DFT results

We ran DFT-r2SCAN on HoTcAl (Imma) (remark: 4f moments left out) and found that its net magnetic moment μ is 0.0 μ_B/atom.
We ran B3LYP on La₇CeAg₈O₁₆ (R3̄m) and found that its net magnetic moment μ is 0.0 μ_B/atom.
When Pb₂ZnO₅ (Cmcm) is calculated with DFT-HSE06, the net magnetic moment μ is 0.0 μ_B/atom.
When LiMgPdGa (F4̄3m) is calculated with r2SCAN+rVV10, the net magnetic moment μ is 0.0 μ_B/atom.
When LaBiOSe2 (P4/nmm) is calculated with r2SCAN+D4, the net magnetic moment μ is 0.0 μ_B/atom.
We ran DFT-HSE06 on Zn₂AlPN₄ (I4̄) and found that its net magnetic moment μ is 0.0 μ_B/atom.
We ran DFT-HSE06 on Mg₈Al₈O₇N₈Se (P1) and found that its net magnetic moment μ is 0.0 μ_B/atom.
We ran r2SCANh on Mg₈Hg₈Si₁₆SbAs₃₁ (P1) and found that its net magnetic moment μ is 0.0 μ_B/atom.
We ran DFT-r2SCAN on LiCu₆Al₃ (P2₁/m) and found that its net magnetic moment μ is 0.0 μ_B/atom.
When Sb₂OF₈ (C2/c) is calculated with r2SCAN+rVV10, the net magnetic moment μ is 0.0 μ_B/atom.
We ran r2SCAN+rVV10 on KPd₃Te₄ (Fmm2) and found that its net magnetic moment μ is 0.0 μ_B/atom.
When Sc₂NbC₂ (C2/c) is calculated with DFT-r2SCAN, the net magnetic moment μ is 0.0 μ_B/atom.
When Mg₂Fe₂ZrTi(PO₄)₆ (R3) is calculated with r2SCAN+U, the net magnetic moment μ is 0.0 μ_B/atom.
We ran r2SCAN+rVV10 on Tl₃NbSe₄ (I4̄3m) and found that its net magnetic moment μ is 0.0 μ_B/atom.
We ran DFT-r2SCAN on FeNb3Se6 (P6322) and found that its net magnetic moment μ is 0.0 μ_B/atom.
We ran r2SCAN+rVV10 on NiAs-type CuSn (P63/mmc) and found that its net magnetic moment μ is 0.0 μ_B/atom.